Simulation summary

crystal & symmetry & system & functional & remark & result \\
\hline
one C atom on free-standing graphene with a V$_6$ pore formed by removing one hexagonal ring & - & - & r2SCAN+rVV10 & barely checked against measurements & energy released on binding the free atom at its most stable site 7.95 eV; energy of the deepest site relative to adsorption on the pristine sheet -6.95 eV \\
aqueous cleavage of the Ge-O bond of GeH2(GeH3)-OH (a cluster model of germanium) by OH⁻ & - & 3 further explicit waters, etchant at 1 mol/L, associative path & ωB97M-V/SMD//B3LYP-D4 & this method missed its lab check; the change with temperature is unreliable & overall free-energy barrier ΔG‡ (80 °C, largest climb from the reactants or any earlier minimum) 51.4 kJ/mol; base-10 logarithm of the per-bond Eyring rate in s⁻¹ at 80 °C and an etchant concentration of 1 mol L⁻¹ 5.3 \\
one He atom on free-standing monolayer 1H-MoS2 with a hole of one ring (three Mo and three S columns) & - & in its physisorption well & HSE06-D3(BJ) on r2SCAN+rVV10 geometries & - & largest absolute site moment pointing against the main moment, in its PAW sphere 0.41 Bohr magnetons; largest absolute atomic moment inside the PAW augmentation sphere 0.64 Bohr magnetons; computed E$_{LUMO}$ − E$_{HOMO}$ at Γ (72 sheet atoms per periodic cell) 0.87 eV \\
4H-SiC & P63mc & C on Si's site next to Mg on Si's site, 4H polytype, charge 0, spin 1, on the hexagonal site of Si and the quasi-cubic site of Si, about C1 symmetry, nucleus: Si with 4 C at 1.85 to 1.88 Å, 1.85 Å from the atom with the most spin & r2SCAN on HSE06 geometries & the ground state is unsure; the isotropic part lacks core polarization & isotropic ²⁹Si hyperfine parameter A$_{iso}$ 27.5 MHz; anisotropic HF interaction constant b for ²⁹Si (defined by A∥ = a + 2b) 0.43 MHz \\